1. GaAgZn$_{2}$Sr in I4mm, on the lattice of SrZn2InGa: rev-vdW-DF2 N(E) within ~0.2 eV of E$_{F}$ 0.518 states/eV per atom
2. Ba$_2$LuWO$_6$ in C2/m, no. 12: AM05 N(E) within ~0.2 eV of E$_{F}$ 0.285 states/eV per atom